r2SCAN+rVV10 predicts that InLiCl₄ [#12] has a heat of formation of -1.67 eV atom⁻¹.

r2SCAN+rVV10 predicts that ordered Mg₀.₅Cd₀.₅Te [#115] has a heat of formation of -0.77 eV atom⁻¹.

DFT-r2SCAN gives Mn₄BaO₈ [#87] a heat of formation of -2.23 eV atom⁻¹.

r2SCAN+rVV10 gives a random alloy of Cd0.743Zn0.257Te [F-43m] a heat of formation of -0.51 eV atom⁻¹.

DFT-r2SCAN predicts that PtAgF₅ [#15] has a heat of formation of -1.46 eV atom⁻¹.

r2SCAN+rVV10 predicts that a random solid solution of Ge₀.₇₅₆Zn₀.₂₄₄Te [#160] (remark: The semilocal gap was 0.06 eV narrower at other k-points than at the end members' valleys, so the gap is too wide by about that) has a heat of formation of -0.09 eV atom⁻¹.

DFT-r2SCAN predicts that MnGa2S4 [I-4] has a heat of formation of -0.92 eV atom⁻¹.

DFT-r2SCAN predicts that YP3O9 [P21/m] has a heat of formation of -2.73 eV atom⁻¹.

DFT-r2SCAN gives anatase TiO₂ [#141] a heat of formation of -3.33 eV atom⁻¹. Experiment gives TiO2 (I41/amd) a formation enthalpy of -939.7 kJ/mol, or -3.246 eV/atom (anatase, 298 K).

DFT-r2SCAN gives a random solid solution of Ti(O₀.₉₃₇₅Se₀.₀₆₂₅)₂ [#61] a heat of formation of -3.09 eV atom⁻¹.

DFT-r2SCAN predicts that a random solid solution of Cr₂.₅W₂.₅Si₃ [#140] has a heat of formation of -0.17 eV atom⁻¹.

r2SCAN+rVV10 gives Zn₂Au₄Sr₂Ba₃ [#164] a heat of formation of -0.57 eV atom⁻¹.

r2SCAN+rVV10 gives a random solid solution of Ge₀.₉₃₈V₀.₀₆₂S [#62] a heat of formation of -0.31 eV atom⁻¹.

DFT-r2SCAN predicts that a random solid solution of BaZr₀.₉₀₅Sn₀.₀₉₅O₃ [#221] has a heat of formation of -3.49 eV atom⁻¹.

r2SCAN+rVV10 predicts that a random solid solution of Hf(S₀.₇₄₀₅Se₀.₂₅₉₅)₂ [#164] has a heat of formation of -1.74 eV atom⁻¹.

DFT-r2SCAN gives a random solid solution of Ga₀.₈₆₇Ir₀.₁₃₃As [#216] a heat of formation of -0.33 eV atom⁻¹.

r2SCAN+U predicts that monoclinic trirutile Ta₂CrO₆ has a heat of formation of -2.91 eV atom⁻¹.

r2SCAN+rVV10 gives a random solid solution of (Bi₀.₂₃₃₅As₀.₇₆₆₅)₂Te₃ [#166] a heat of formation of -0.04 eV atom⁻¹.

DFT-r2SCAN gives a random solid solution of Sc₀.₇₃₃Ca₀.₂₆₇S [#225] a heat of formation of -2.16 eV atom⁻¹.

DFT-r2SCAN predicts that a random solid solution of Co(Sn₀.₇₅Zr₀.₂₅)₂ [#140] has a heat of formation of -0.08 eV atom⁻¹.

DFT-r2SCAN gives a random solid solution of Cu₂Zn₀.₇₅Mn₀.₂₅SiSe₄ [#31] a heat of formation of -0.49 eV atom⁻¹.

r2SCAN+rVV10 predicts that ZrI₃ [#193] has a heat of formation of -1.11 eV atom⁻¹. When ZrI3 (P63/mcm) is measured, the formation enthalpy is -431 kJ/mol, or -1.12 eV/atom (hexagonal).

DFT-r2SCAN predicts that post-perovskite MgGeO₃ has a heat of formation of -2.21 eV atom⁻¹. As measured, MgGeO3 (phase not stated) has a formation enthalpy of -1208.3 kJ/mol (298 K).

r2SCAN+rVV10 predicts that CuCa₂ [#62] has a heat of formation of -0.07 eV atom⁻¹.